Calculated properties

VWN2 in Pmm2, -0.8% uniaxial strain along [001] by PBE+rVV10L -> density of states within about 0.2 eV of the Fermi level 0.477 states/eV per atom, mean Fermi velocity 3.896 10⁵ m/s, energy relative to the unstrained cell 1.129 meV/atom, uniaxial stress, positive in tension -4.749 GPa
SnZrTe4, atomically thin sheet by DFT (PBEsol) -> density of states within about 0.2 eV of the Fermi level 0.350 states/eV per atom
Co4MoTi in F-43m, #216 by DFT (PBE) -> density of states within about 0.2 eV of the Fermi level 1.776 states/eV per atom, spin polarisation near the Fermi level -5.56 %, largest spin moment on one atom 0.270 μB
delta′-dititanium nitride in I4_1/amd, #141, +1% (100) biaxial strain by DFT (PBEsol) -> density of states within about 0.2 eV of the Fermi level 0.410 states/eV per atom, energy relative to the unstrained cell 2.879 meV/atom, mean in-plane stress, positive in tension 3.840 GPa
HfSi2 (hafnium disilicide) in Fddd, #70 by DFT-LDA -> density of states within about 0.2 eV of the Fermi level 0.304 states/eV per atom
TlCe3 in Pm-3m, #221 by r2SCAN meta-GGA -> density of states within about 0.2 eV of the Fermi level 1.657 states/eV per atom, mean Fermi velocity 1.012 10⁵ m/s, spin polarisation near the Fermi level 67.31 %, largest spin moment on one atom 1.276 μB
Pd3Cr in R-3m, #166 by r2SCAN meta-GGA (remark: not the ground state) -> density of states within about 0.2 eV of the Fermi level 0.967 states/eV per atom, mean Fermi velocity 3.467 10⁵ m/s, spin polarisation near the Fermi level 44.61 %, largest spin moment on one atom 3.110 μB
SnGe in R-3m, -4.5% biaxial strain in the (11-20) plane, other dimensions held by DFT (PBEsol) -> density of states within about 0.2 eV of the Fermi level 0.191 states/eV per atom, mean Fermi velocity 4.787 10⁵ m/s, energy relative to the unstrained cell 48.11 meV/atom, mean in-plane stress, positive in tension -6.300 GPa
rutile ruthenium(IV) oxide, -2.4% (001) biaxial strain by DFT (PBE) -> density of states within about 0.2 eV of the Fermi level 0.526 states/eV per atom
TaGa3 in I4/mmm by DFT (PBE) -> density of states within about 0.2 eV of the Fermi level 0.200 states/eV per atom, mean Fermi velocity 4.364 10⁵ m/s
PtMnP in F-43m, #216 by DFT (PBE) -> density of states within about 0.2 eV of the Fermi level 0.331 states/eV per atom, mean Fermi velocity 5.297 10⁵ m/s, spin polarisation near the Fermi level 99.49 %, largest spin moment on one atom 3.611 μB
MoNbS4 in P-6m2, #187 by r2SCAN meta-GGA -> density of states within about 0.2 eV of the Fermi level 0.416 states/eV per atom